Relaxed structures from a DFT study of a free-standing (001) film of 6 cation layers cut from monoclinic (P21/c) Hf0.5Zr0.5O2; Hf and Zr in alternate planes, 2×1 cell, bare, doped with 2 Sc for Hf and 1 O vacancy per 53 Å² cell

They can include metastable forms, forms that only their symmetry keeps from distorting, and reference structures, such as a clean host or a free molecule. Many lattices were held, and may come from another functional. Learned potentials proposed many of the starting structures, and made any amorphous part.

A film (10 Hf, 47 O, 2 Sc and 12 Zr atoms), relaxed in r2SCAN+rVV10:
71
Lattice="10.2174 0 0 0 5.2076 0 0 0 29.3" pbc="T T F"
O 9.191 1.447 6.999
O 6.854 4.313 7.041
O 3.991 4.389 7.09
O 1.062 4.061 7.221
Hf 8.006 0.334 8.049
Zr 5.454 3.374 7.99
Zr 0.083 2.658 8.128
Hf 2.529 4.832 8.332
O 6.663 1.728 8.608
O 1.614 1.459 8.67
O 8.925 3.961 9.144
O 3.857 3.571 9.465
O 3.812 0.92 9.606
O 9.069 1.329 9.672
O 6.317 4.058 9.777
O 1.24 3.813 9.878
Hf 2.587 2.283 10.516
Hf 7.556 2.479 10.465
Zr 4.782 4.952 10.927
Zr 9.934 4.977 10.854
O 6.329 1.152 11.344
O 1.228 1.05 11.384
O 8.351 3.888 11.798
O 3.223 3.834 11.946
O 3.647 1.274 12.2
O 8.747 1.299 12.191
O 0.527 4.138 12.641
O 5.697 4.106 12.648
Hf 7.235 0.225 13.117
Hf 2.108 0.177 13.15
Zr 4.353 2.801 13.55
Zr 9.477 2.78 13.501
O 0.854 1.537 13.99
O 5.948 1.532 13.992
O 2.79 3.911 14.534
O 7.919 3.911 14.45
O 3.222 1.261 14.816
O 8.324 1.263 14.792
O 0.085 3.577 15.319
O 5.197 3.616 15.336
Hf 1.68 2.349 15.788
Hf 6.797 2.371 15.754
Zr 9.06 4.963 16.133
Zr 3.927 4.973 16.188
O 0.431 0.989 16.614
O 5.503 1.061 16.65
O 2.378 3.862 17.136
O 7.481 3.881 17.076
O 7.889 1.314 17.415
O 2.781 1.309 17.472
O 9.904 4.123 17.92
O 4.77 4.175 18.006
Hf 1.278 0.141 18.44
Hf 6.358 0.239 18.396
Zr 8.622 2.807 18.745
Zr 3.441 2.832 18.856
O 10.1 1.38 19.262
O 4.977 1.383 19.432
O 7.144 4.002 19.635
O 1.958 3.892 19.73
O 2.372 1.306 20.127
O 7.471 1.375 20.115
O 9.532 3.603 20.536
O 4.446 3.677 20.662
Sc 3.968 0.357 20.92
Sc 0.687 2.213 20.888
Zr 6.117 2.675 21.182
Zr 8.438 5.077 21.264
O 9.869 0.986 22.027
O 5.142 1.265 22.141
O 7.211 3.91 22.301

A film (10 Hf, 47 O, 2 Sc and 12 Zr atoms), relaxed in r2SCAN+rVV10:
71
Lattice="10.2174 0 0 0 5.2076 0 0 0 29.3" pbc="T T F"
O 9.225 1.469 7.019
O 6.895 4.348 7.036
O 4.024 4.414 7.098
O 1.107 4.071 7.23
Zr 5.497 3.411 7.988
Hf 8.033 0.361 8.068
Zr 0.112 2.684 8.143
Hf 2.565 4.855 8.345
O 6.695 1.768 8.617
O 1.626 1.47 8.713
O 8.971 3.996 9.15
O 3.9 3.596 9.48
O 3.846 0.947 9.596
O 9.095 1.364 9.694
O 6.366 4.113 9.761
O 1.287 3.85 9.89
Hf 2.627 2.306 10.521
Hf 7.584 2.521 10.475
Zr 4.822 4.985 10.93
Zr 9.979 5.012 10.866
O 6.37 1.183 11.348
O 1.253 1.106 11.436
O 8.406 3.922 11.796
O 3.264 3.869 11.973
O 3.692 1.299 12.172
O 8.785 1.329 12.215
O 0.583 4.146 12.638
O 5.762 4.109 12.612
Hf 7.275 0.245 13.122
Hf 2.154 0.21 13.158
Zr 4.403 2.82 13.549
Zr 9.526 2.809 13.512
O 5.984 1.541 13.994
O 0.853 1.514 14.074
O 7.976 3.925 14.437
O 2.821 3.927 14.582
O 3.267 1.283 14.738
O 8.349 1.277 14.821
O 0.163 3.681 15.306
O 5.26 3.656 15.286
Hf 1.735 2.403 15.776
Hf 6.826 2.399 15.76
Zr 3.955 4.991 16.204
Zr 9.081 4.974 16.151
O 5.531 1.108 16.677
O 0.319 1.214 16.761
O 7.554 3.895 17.029
O 2.842 1.315 17.25
O 2.403 3.892 17.258
O 7.921 1.314 17.458
O 4.887 4.126 17.917
O 9.978 4.054 17.949
Sc 1.254 0.279 18.231
Zr 6.395 0.199 18.4
Sc 3.627 2.677 18.604
Zr 8.829 2.665 18.772
O 4.96 1.384 19.438
O 9.985 1.035 19.571
O 7.299 3.857 19.565
O 2.298 1.482 19.78
O 7.399 1.271 20.16
O 4.249 3.773 20.58
O 9.818 3.45 20.698
Hf 6.014 2.673 20.986
Zr 3.719 0.484 21.113
Hf 0.676 1.762 21.224
Zr 8.406 4.91 21.212
O 5.13 1.352 22.123
O 2.146 0.793 22.216
O 7.076 3.844 22.168
O 9.521 0.886 22.281

A film (10 Hf, 47 O, 2 Sc and 12 Zr atoms), relaxed in r2SCAN+rVV10:
71
Lattice="10.2174 0 0 0 5.2076 0 0 0 29.3" pbc="T T F"
O 9.233 1.445 6.984
O 6.903 4.316 7.012
O 4.037 4.396 7.064
O 1.112 4.05 7.198
Hf 8.044 0.334 8.034
Zr 5.502 3.378 7.96
Zr 0.121 2.659 8.11
Hf 2.574 4.831 8.309
O 6.705 1.735 8.585
O 1.639 1.449 8.67
O 8.972 3.964 9.123
O 3.901 3.567 9.437
O 3.85 0.92 9.575
O 9.107 1.331 9.659
O 6.365 4.07 9.742
O 1.286 3.821 9.858
Hf 7.599 2.488 10.447
Hf 2.628 2.283 10.49
Zr 9.982 4.982 10.835
Zr 4.83 4.958 10.896
O 6.375 1.154 11.309
O 1.258 1.072 11.395
O 8.399 3.906 11.772
O 3.268 3.84 11.915
O 3.688 1.272 12.159
O 8.79 1.322 12.181
O 0.579 4.119 12.616
O 5.747 4.108 12.61
Hf 2.149 0.175 13.126
Hf 7.291 0.223 13.094
Zr 4.406 2.794 13.503
Zr 9.516 2.794 13.503
O 6.007 1.535 13.941
O 0.843 1.476 14.049
O 7.977 3.92 14.42
O 2.839 3.903 14.493
O 3.254 1.256 14.746
O 8.378 1.276 14.786
O 0.159 3.642 15.327
O 5.242 3.581 15.293
Hf 6.85 2.362 15.725
Hf 1.712 2.335 15.765
Zr 3.993 4.976 16.106
Zr 9.127 5.019 16.172
O 5.59 0.992 16.546
O 0.399 1.188 16.819
O 7.535 3.891 17.011
O 2.428 3.832 17.085
O 2.897 1.277 17.357
O 7.919 1.316 17.419
O 4.788 4.169 17.939
O 9.878 4.269 18
Sc 1.418 5.205 18.261
Zr 6.417 0.179 18.376
Sc 8.582 2.858 18.595
Zr 3.567 2.738 18.706
O 5.162 1.555 19.213
O 7.167 3.845 19.604
O 2.069 3.813 19.701
O 2.264 1.22 20.044
O 7.494 1.14 20.196
O 9.614 3.325 20.418
O 4.506 3.643 20.569
Hf 5.992 2.355 21.038
Hf 1.014 2.457 21.127
Zr 8.425 4.78 21.177
Zr 3.235 4.942 21.284
O 10.075 0.832 21.605
O 4.691 1.042 21.884
O 7.192 3.588 22.174
O 2.072 3.646 22.316

A film (10 Hf, 47 O, 2 Sc and 12 Zr atoms), relaxed in r2SCAN+rVV10:
71
Lattice="10.2174 0 0 0 5.2076 0 0 0 29.2" pbc="T T F"
O 9.14 1.382 7.029
O 6.812 4.295 6.996
O 3.939 4.393 7.094
O 1.059 3.936 7.249
Zr 5.41 3.365 7.952
Hf 7.921 0.29 8.079
Zr 10.214 2.599 8.167
Hf 2.477 4.778 8.362
O 6.607 1.736 8.603
O 1.436 1.338 8.861
O 8.898 3.942 9.14
O 3.814 3.518 9.463
O 3.731 0.887 9.57
O 8.99 1.32 9.679
O 6.297 4.121 9.695
O 1.222 3.83 9.943
Hf 7.524 2.513 10.449
Hf 2.529 2.236 10.547
Zr 4.758 4.957 10.882
Zr 9.958 5.048 10.894
O 6.267 1.176 11.299
O 1.121 1.229 11.656
O 8.308 3.985 11.739
O 3.204 3.797 11.931
O 3.677 1.242 12.134
O 8.656 1.405 12.144
O 5.673 4.063 12.584
O 0.449 4.201 12.678
Sc 2.175 5.204 13.027
Zr 7.214 0.248 13.051
Sc 9.308 2.894 13.376
Zr 4.331 2.756 13.481
O 5.897 1.5 13.986
O 7.874 3.923 14.429
O 2.814 3.856 14.532
O 2.969 1.26 14.707
O 8.359 1.252 14.739
O 0.068 3.387 15.228
O 5.194 3.597 15.306
Hf 6.841 2.374 15.688
Hf 1.754 2.485 15.836
Zr 9.087 4.926 16.014
Zr 3.966 5.015 16.071
O 0.559 0.885 16.352
O 5.552 1.038 16.549
O 7.52 3.869 17.036
O 2.428 3.926 17.105
O 7.949 1.314 17.382
O 2.819 1.376 17.442
O 9.905 4.225 17.878
O 4.777 4.262 17.932
Hf 1.273 0.233 18.33
Hf 6.393 0.251 18.346
Zr 8.638 2.84 18.69
Zr 3.571 2.857 18.762
O 0.097 1.669 19.096
O 5.193 1.651 19.188
O 2.062 4.02 19.637
O 7.165 3.996 19.615
O 7.523 1.324 20.139
O 2.412 1.338 20.18
O 9.576 3.7 20.498
O 4.467 3.696 20.574
Hf 0.848 2.459 21.027
Hf 5.961 2.439 21.06
Zr 3.215 5.004 21.339
Zr 8.337 4.988 21.299
O 4.796 1.061 21.911
O 9.901 1.066 21.856
O 1.976 3.698 22.204
O 7.123 3.685 22.196

A film (10 Hf, 47 O, 2 Sc and 12 Zr atoms), relaxed in r2SCAN+rVV10:
71
Lattice="10.2174 0 0 0 5.2076 0 0 0 29.2" pbc="T T F"
O 9.186 1.478 6.988
O 6.861 4.344 7.029
O 3.999 4.406 7.073
O 1.066 4.085 7.202
Hf 8.006 0.365 8.043
Zr 5.464 3.405 7.982
Zr 0.09 2.683 8.112
Hf 2.536 4.853 8.313
O 1.626 1.483 8.643
O 6.661 1.755 8.622
O 8.932 3.99 9.128
O 3.87 3.588 9.445
O 3.823 0.93 9.588
O 9.07 1.362 9.658
O 6.33 4.103 9.771
O 1.25 3.835 9.855
Hf 2.604 2.303 10.493
Hf 7.557 2.506 10.468
Zr 9.938 5.002 10.826
Zr 4.782 4.965 10.925
O 1.231 1.078 11.351
O 6.294 1.219 11.396
O 8.356 3.929 11.783
O 3.244 3.847 11.918
O 8.722 1.35 12.149
O 3.655 1.284 12.167
O 5.724 4.095 12.645
O 0.536 4.16 12.601
Hf 2.119 0.195 13.102
Hf 7.214 0.285 13.118
Zr 9.481 2.81 13.457
Zr 4.387 2.782 13.563
O 0.836 1.557 13.936
O 5.889 1.412 14.168
O 7.923 3.978 14.426
O 2.769 3.888 14.451
O 3.195 1.245 14.75
O 8.378 1.323 14.73
O 0.061 3.636 15.297
O 5.146 3.568 15.356
Sc 6.902 2.595 15.605
Zr 1.684 2.387 15.712
Sc 3.797 4.924 16.022
Zr 9.042 5.048 16.077
O 0.402 1.062 16.604
O 2.368 3.904 17.062
O 7.522 3.973 17.086
O 2.838 1.359 17.396
O 7.681 1.357 17.355
O 4.789 4.434 17.847
O 9.893 4.222 17.943
Hf 1.316 0.227 18.352
Hf 6.469 0.118 18.482
Zr 3.603 2.898 18.621
Zr 8.687 2.795 18.655
O 5.27 1.714 18.984
O 0.02 1.564 19.189
O 2.079 3.934 19.607
O 7.201 3.851 19.664
O 2.38 1.245 20.121
O 7.48 1.161 20.191
O 9.583 3.62 20.542
O 4.501 3.674 20.467
Hf 0.842 2.358 21.038
Hf 5.96 2.388 20.997
Zr 3.2 4.914 21.276
Zr 8.361 4.893 21.374
O 4.766 1.009 21.796
O 9.909 0.981 21.925
O 2.002 3.602 22.181
O 7.094 3.587 22.212

A film (10 Hf, 47 O, 2 Sc and 12 Zr atoms), relaxed in r2SCAN+rVV10:
71
Lattice="10.2174 0 0 0 5.2076 0 0 0 29.2" pbc="T T F"
O 6.73 4.507 7.006
O 8.977 1.641 7.167
O 3.831 4.688 7.212
O 1.101 3.845 7.364
Zr 5.307 3.59 7.934
Hf 7.728 0.537 8.176
Zr 10.05 2.779 8.372
Hf 2.346 4.877 8.505
O 6.338 1.927 8.736
O 8.938 4.374 9.103
O 1.058 1.281 9.293
O 3.682 3.595 9.522
O 6.195 4.35 9.648
O 3.531 0.994 9.672
O 8.708 1.667 9.808
O 1.125 3.919 10.078
Hf 7.136 2.679 10.642
Hf 2.404 2.363 10.715
Zr 9.887 0.162 10.856
Zr 4.626 5.038 10.94
O 6.156 1.124 11.416
O 8.417 3.995 11.677
O 0.923 1.691 12.05
O 3.217 3.853 12.049
O 3.558 1.257 12.181
O 8.53 1.372 12.203
O 5.832 3.801 12.311
O 0.427 4.49 12.677
Hf 7.212 0.114 13.095
Sc 2.207 0.05 13.243
Zr 9.575 2.847 13.221
Zr 4.374 2.706 13.571
O 5.902 1.34 14.012
O 7.994 3.77 14.299
O 2.935 3.879 14.576
O 8.397 1.093 14.719
O 3.136 1.27 14.75
O 0.177 3.263 15.075
O 5.381 3.605 15.18
Hf 6.948 2.267 15.675
Sc 1.844 2.401 15.898
Zr 9.244 4.81 15.978
Zr 4.061 4.96 16.111
O 0.682 0.743 16.311
O 5.654 1.008 16.583
O 7.676 3.75 16.967
O 2.598 3.828 17.13
O 8.086 1.19 17.361
O 2.96 1.236 17.473
O 10.077 4.044 17.796
O 4.972 4.112 17.871
Hf 1.414 0.096 18.303
Hf 6.532 0.152 18.339
Zr 3.709 2.748 18.739
Zr 8.792 2.713 18.662
O 0.226 1.522 19.088
O 5.321 1.519 19.202
O 2.207 3.908 19.634
O 7.332 3.89 19.568
O 7.662 1.22 20.12
O 2.556 1.237 20.192
O 9.741 3.605 20.448
O 4.629 3.609 20.539
Hf 6.099 2.331 21.048
Hf 0.999 2.357 21.016
Zr 3.366 4.901 21.327
Zr 8.498 4.887 21.264
O 10.039 0.972 21.846
O 4.939 0.968 21.917
O 2.124 3.598 22.194
O 7.278 3.591 22.159
